Computed values

When C9H5N in P-1 (-1.5% biaxial strain in the (001) plane) is calculated with r2SCAN+D3(BJ), the longest distance from H to its first shell of neighbours is 1.085 Å and the strain normal to the (001) plane is 1.184 %.
We ran r2SCAN meta-GGA on Al5RhCo4 in P4/mmm and found that its formation energy is -0.68 eV/atom.
We ran HSE06 hybrid DFT on GaAu2S3 in Cc (remark: doubtful: it includes the strain energy of another functional's geometry) and found that its formation energy is -0.18 eV/atom.
We ran HSE06 hybrid DFT on CaBaP in P4/nmm and found that its formation energy is -0.85 eV/atom.